Simulation summary

compound	system	theory	remark	result
4H-SiC(000-1) with each top C singly capped by H, 6.1 H per nm² of which are replaced by Cl	0.98 nm² supercell	r²SCAN+rVV10	on the hexagonally stacked one of this polytype's two terraces	average Bader charge, before surface modification, on surface C atoms that receive 1 added Cl -2.19 e; mean Bader charge of surface C bonded to 1 added Cl, after modification -1.96 e; mean interatomic distance, prior to modification, along the C–Si back bonds that stay intact, for surface C binding 1 added Cl 1.873 angstrom; mean C–Si back-bond length after modification, intact back bonds of surface C bonded to 1 added Cl 1.883 angstrom
a rearranged form of bare C54-TiSi2(001), after adsorbing 5.1 F per nm²	1.57 nm² cell	r²SCAN+rVV10	a rebuilt layer, which a real surface needn't reach	average Bader charge, before surface modification, on surface Ti atoms that receive 1 added F 1.25 e; mean Bader charge of surface Ti bonded to 1 added F, after modification 1.55 e; mean interatomic distance prior to modification along the retained back-bonds to Si and Ti neighbours, for surface Ti later bound to 1 newly introduced F 2.634 angstrom; bond distance averaged over the intact back bonds from surface Ti carrying 1 added F to its Si and Ti neighbors, after modification 2.773 angstrom
surface formed by adsorbing HBr on bare Cu2O(111) at an areal density of 0.8 nm⁻²	1.24 nm² supercell	r²SCAN+rVV10	a rebuilt layer, which a real surface needn't reach; its electronic state is in doubt	mean net Bader charge before modification, lifted surface Cu atoms bonded to 1 added Br atoms 0.65 e; ⟨q_Bader⟩ after modification, lifted surface Cu bonded to 1 added Br 0.54 e; mean length of the intact back bonds to Cu, O before the modification (lifted surface Cu bonded to 1 Br of the added atoms) 2.088 Å; mean length of the intact back bonds to Cu, O after the modification (lifted surface Cu bonded to 1 Br of the added atoms) 2.236 Å
W(100) slab, initially bare, with F surface coverage of 15.0 atoms per square nanometre	0.80 nm² supercell	r²SCAN+rVV10	r2SCAN+rVV10's magnetism here may be an artefact	average Bader charge, before surface modification, on surface W atoms that receive 3 added F -0.11 e; mean Bader charge of surface W bonded to 3 added F, after modification 1.03 e; average backbond length to W before the modification for surface W bound to 3 of the added F (intact backbonds only) 2.730 angstrom; mean W–W back-bond length after modification, intact back bonds of surface W bonded to 3 added F 2.888 angstrom
Si(100) slab with I surface coverage of 6.8 atoms per square nanometre, built from the bare p(2×2) surface with buckled dimers	1.18 nm² supercell	r²SCAN+rVV10	-	average Bader charge, before surface modification, on surface Si atoms that receive 1 added I -0.01 e; mean Bader charge of surface Si bonded to 1 added I, after modification 0.46 e; average backbond length to Si before the modification for surface Si bound to 1 of the added I (intact backbonds only) 2.352 angstrom; mean Si–Si back-bond length after modification, intact back bonds of surface Si bonded to 1 added I 2.372 angstrom
bare TiO2-terminated tetragonal SrTiO3(001) after adsorption of 5.0 HF per nm²	1.21 nm² supercell	r²SCAN+rVV10	a rebuilt layer, which a real surface needn't reach	average Bader charge, before surface modification, on surface Ti atoms that receive 2 added F 2.29 e; mean Bader charge of surface Ti bonded to 2 added F, after modification 2.36 e; mean interatomic distance, prior to modification, along the Ti–O back bonds that stay intact, for surface Ti binding 2 added F 1.926 angstrom; mean Ti–O back-bond length after modification, intact back bonds of surface Ti bonded to 2 added F 1.920 angstrom
initially bare Co(0001), after adsorbing 9.5 Cl per nm²	0.63 nm² cell	r²SCAN+rVV10	-	average Bader charge, before surface modification, on surface Co atoms that receive 1 added Cl -0.02 e; mean Bader charge of surface Co bonded to 1 added Cl, after modification 0.18 e; average backbond length to Co before the modification for surface Co bound to 1 of the added Cl (intact backbonds only) 2.442 angstrom; mean Co–Co back-bond length after modification, intact back bonds of surface Co bonded to 1 added Cl 2.438 angstrom
Ge(111):Cl with one Cl on every top-layer Ge atom, plus 9.6 adsorbed Cl per nm²	1.25 nm² supercell	r²SCAN+rVV10	a rebuilt layer, which a real surface needn't reach	mean net Bader charge before modification, lifted surface Ge atoms bonded to 1 added Cl atoms 0.26 e; ⟨q_Bader⟩ after modification, lifted surface Ge bonded to 1 added Cl 0.77 e; average length of the intact Ge–Ge back bonds before surface modification, for a lifted surface Ge that binds 1 added Cl 2.436 angstrom; ⟨d_Ge–Ge⟩ of intact back bonds on the modified surface (lifted surface Ge bearing 1 added Cl) 2.444 angstrom
fluorinated anatase TiO2(001), with 4.7 terminal F per nm², after replacing 2.3 O per nm² by 2 F each	1.28 nm² cell	r²SCAN+rVV10	a rebuilt layer, which a real surface needn't reach	average Bader charge, before surface modification, on surface Ti atoms that receive 1 added F 2.34 e; mean Bader charge of surface Ti bonded to 1 added F, after modification 2.40 e; mean interatomic distance, prior to modification, along the Ti–O back bonds that stay intact, for surface Ti binding 1 added F 1.939 angstrom; mean Ti–O back-bond length after modification, intact back bonds of surface Ti bonded to 1 added F 1.948 angstrom
hydroxylated monoclinic ZrO2(001), with 7.5 bridging OH per nm², after replacing 5.6 OH per nm² by Cl	1.07 nm² cell	r²SCAN+rVV10	-	average Bader charge, before surface modification, on surface Zr atoms that receive 1 added Cl 2.67 e; mean Bader charge of surface Zr bonded to 1 added Cl, after modification 2.64 e; mean interatomic distance, prior to modification, along the Zr–O back bonds that stay intact, for surface Zr binding 1 added Cl 2.165 angstrom; mean Zr–O back-bond length after modification, intact back bonds of surface Zr bonded to 1 added Cl 2.124 angstrom
Au(100) slab, initially bare, with Cl surface coverage of 0.7 atoms per square nanometre	1.34 nm² supercell	r²SCAN+rVV10	-	average Bader charge, before surface modification, on surface Au atoms that receive 1 added Cl -0.04 e; mean Bader charge of surface Au bonded to 1 added Cl, after modification 0.11 e; average backbond length to Au before the modification for surface Au bound to 1 of the added Cl (intact backbonds only) 2.891 angstrom; mean Au–Au back-bond length after modification, intact back bonds of surface Au bonded to 1 added Cl 2.956 angstrom
NiAl (110) surface, bare before adsorption, with 8.7 × 10¹⁴ O atoms/cm² adsorbed	0.92 nm² supercell	r²SCAN+rVV10	a rebuilt layer, which a real surface needn't reach	mean net Bader charge before modification, lifted surface Al atoms bonded to 2 added O atoms 2.00 e; ⟨q_Bader⟩ after modification, lifted surface Al bonded to 2 added O 2.31 e; initial mean length of the Al–Ni back bonds that survive modification, for surface Al that ends up lifted and bonded to 2 added O 2.379 angstrom; d_avg of uncleaved aluminum–nickel back bonds once the surface is modified (lifted surface Al carrying 2 added O) 2.268 angstrom
bixbyite-type Y2O3(111) prehydroxylated with 3.1 OH/nm² in bridge sites, after uptake of 3.1 HCl/nm²	1.94 nm² supercell	r²SCAN+rVV10	a rebuilt layer, which a real surface needn't reach	average Bader charge, before surface modification, on surface Y atoms that receive 1 added Cl 2.21 e; mean Bader charge of surface Y bonded to 1 added Cl, after modification 2.23 e; mean interatomic distance, prior to modification, along the Y–O back bonds that stay intact, for surface Y binding 1 added Cl 2.302 angstrom; mean Y–O back-bond length after modification, intact back bonds of surface Y bonded to 1 added Cl 2.338 angstrom
initially bare rutile SnO2(110), after adsorbing 3.1 HBr per nm²	1.29 nm² cell	r²SCAN+rVV10	sensitive to the slab's thickness	average Bader charge, before surface modification, on surface Sn atoms that receive 1 added Br 2.53 e; mean Bader charge of surface Sn bonded to 1 added Br, after modification 2.47 e; mean interatomic distance, prior to modification, along the Sn–O back bonds that stay intact, for surface Sn binding 1 added Br 2.035 angstrom; mean Sn–O back-bond length after modification, intact back bonds of surface Sn bonded to 1 added Br 2.081 angstrom
initially bare Si0.5Ge0.5(100), with buckled dimers (p(2×2)), after adsorbing 0.8 HF per nm²	1.23 nm² cell	r²SCAN+rVV10	one random arrangement of the alloy	average Bader charge, before surface modification, on surface Ge atoms that receive 1 added H -0.03 e; mean Bader charge of surface Ge bonded to 1 added H, after modification 0.09 e; mean interatomic distance, prior to modification, along the Ge–Si back bonds that stay intact, for surface Ge binding 1 added H 2.468 angstrom; mean Ge–Si back-bond length after modification, intact back bonds of surface Ge bonded to 1 added H 2.424 angstrom
initially bare Ir(100), after adsorbing 3.4 Br per nm²	1.18 nm² cell	r²SCAN+rVV10	-	average Bader charge, before surface modification, on surface Ir atoms that receive 1 added Br -0.06 e; mean Bader charge of surface Ir bonded to 1 added Br, after modification 0.04 e; average backbond length to Ir before the modification for surface Ir bound to 1 of the added Br (intact backbonds only) 2.673 angstrom; mean Ir–Ir back-bond length after modification, intact back bonds of surface Ir bonded to 1 added Br 2.696 angstrom